First-principles data

Calculations on a neutral Cu-on-Si antisite (site 1 of 4) in La2NiCuSi4 (space group Amm2) (32-atom cell) with DFT (r2SCAN) yield an average outward movement of the atoms coordinating the defect site of 0.094 Å and a maximum displacement of a host atom from its unrelaxed position of 0.137 Å.

With hybrid DFT (HSE06), we obtain for sulfur replacing selenium (site 1 of 3) in Se5Sn5Te (space group P-1) (1 in 15) (remark: doubtful: the cells may differ in a second way, such as a distortion that only some of them made, so their differences needn't come from the stated change) a N(E) within ~0.4 eV of EF of 0.216 states/eV per atom.

Calculations on GeCr2VS6 (space group R3) with BEEF-vdW (remark: doubtful: it includes the strain energy of another functional's geometry) yield a heat of formation of -0.63 eV per atom.

Calculations on copper replacing magnesium (site 2 of 2) in ordered Mg0.375Zn0.625O (space group Fmm2) (1 in 6) with r²SCAN+D3(BJ) yield a net spin magnetic moment per cell of 1 Bohr magnetons and a highest spin moment of any atom of 0.667 Bohr magnetons.

With hybrid DFT (HSE06), we obtain for the (110) surface plane of B2Ta (space group I41/amd) (11.2 Å film) (remark: doubtful: it includes the strain energy of another functional's geometry) a surface formation energy of 1.84 J m⁻².

With DFT (r2SCAN), we obtain for B2Ga2Mo3 (space group Immm) an atomic volume of 12.5 Å^3/atom.

Calculations on a neutral Zr vacancy (5-fold site) in Zr2Sb (space group I4/mmm) (30-atom cell) with DFT-LDA yield a N(E) within ~0.4 eV of EF of 0.730 states/eV per atom.

Calculations on BaSrPt2Al3 (space group Cm) with hybrid DFT (HSE06) yield a longitudinal acoustic velocity (polycrystalline average) of 4.010 km/s, a shear sound speed (polycrystalline) of 2.201 km/s and an elastic Debye temperature θD of 256.1 K.

With hybrid DFT (HSE06), we obtain for the (100) surface plane of CoInTi2 (space group C2/m) (12.3 Å film) a N(E) within ~0.2 eV of EF of 0.501 states/eV per atom.

Calculations on Pt substituting for Pd (next to 4 Cu, 4 Mg and 6 Pd) in Mg4Pd5Cu (space group P4/mmm) (1 in 20) with r²SCAN+D3(BJ)-ATM yield a substitutional energy of -0.23 eV.

With BEEF-vdW, we obtain for the (101) surface plane of Ga4La9 (space group I4/m) (14.0 Å film) a N(E) within ~0.2 eV of EF of 1.281 states/eV per atom.

With r²SCAN-L, we obtain for a neutral carbon antisite on the nitrogen site (site 4 of 5) in CHf5N5Ti (space group Pm) (24-atom cell) a N(E) within ~0.4 eV of EF of 0.296 states/eV per atom.

Calculations on the (11-20) surface plane of CaGaPdZn (space group R3m) (6.5 Å film) with mBEEF yield a N(E) within ~0.2 eV of EF of 0.444 states/eV per atom.

With DFT (r2SCAN), we obtain for a neutral silicon-site vacancy in MgPt2Si2Sr (space group P-3m1) (54-atom cell) a N(E) within ~0.4 eV of EF of 0.365 states/eV per atom.

With DFT (r2SCAN), we obtain for FeIr4Zn (space group P4/mmm) (remark: not the ground state; doubtful) a Hill shear modulus of 117.5 GPa, a VRH-averaged elastic modulus E of 305.6 GPa, an elastic tensor component C11 of 497.9 GPa, an elastic tensor component C12 of 147.0 GPa, an elastic tensor component C13 of 176.0 GPa and an elastic tensor component C33 of 330.8 GPa.

Calculations on the (010) surface plane of In5Se (space group Cm) (7.7 Å film) with DFT (PBEsol) (remark: doubtful: the cells may differ in a second way, such as a distortion that only some of them made, so their differences needn't come from the stated change) yield a N(E) within ~0.2 eV of EF of 0.321 states/eV per atom.

With DFT-LDA, we obtain for a neutral Zr vacancy in ZrMnRh2 (space group Fm-3m) (32-atom cell) a N(E) within ~0.4 eV of EF of 0.533 states/eV per atom, a spin polarization ratio near the Fermi energy of 19.47 %, a net spin magnetic moment per cell of 37.28 Bohr magnetons and a highest spin moment of any atom of 3.755 Bohr magnetons.

With DFT (r2SCAN), we obtain for the (110) surface plane of RuTi3 (space group Fm-3m) (8.8 Å film) a nearest-neighbor distance averaged over all atoms of 2.615 Å, a film thickness (nucleus to nucleus) of 7.155 Å and a shortest interatomic distance d_min of 2.510 Å.

With PET-OMat-S (machine-learned potential), we obtain for MoPt4 (space group I4/m) a Hill shear modulus of 100.2 GPa, a VRH-averaged elastic modulus E of 266.2 GPa, an elastic tensor component C11 of 366.6 GPa, an elastic tensor component C12 of 188.4 GPa, an elastic tensor component C13 of 214.1 GPa and an elastic tensor component C33 of 354.6 GPa.

With hybrid DFT (HSE06), we obtain for zirconium replacing titanium in tetragonal BaO3Ti (1 in 8) an a of 3.989 Å, a c-axis lattice parameter of 4.102 Å, an average nearest-neighbor distance at the 6-coordinate dopant site of 2.093 Å and an atomic volume change ΔΩ/Ω0 of 1.481 %.

Calculations on the (100) surface plane of Cu2GaPt5 (space group Pbam) (10.7 Å film) with r²SCAN+SOC yield a N(E) within ~0.2 eV of EF of 0.715 states/eV per atom.

With DFT-LDA, we obtain for gallium replacing tin in Sn2Ta (space group I4/mcm) (1 in 16) (remark: doubtful: it includes the strain energy of another functional's geometry) a substitutional energy of 0.33 eV.

Calculations on a neutral Sr vacancy in Sr2Cu4AsSb3 (space group P-4m2) (30-atom cell) with r²SCAN+SOC yield a N(E) within ~0.4 eV of EF of 0.335 states/eV per atom.

With BEEF-vdW, we obtain for a neutral Ni-on-Cu antisite (4-fold site) in Sr2Cu3NiAs4 (space group P-4m2) (30-atom cell, from the pure elements) (remark: doubtful: it includes the strain energy of another functional's geometry) a formation energy E_f of -0.31 eV.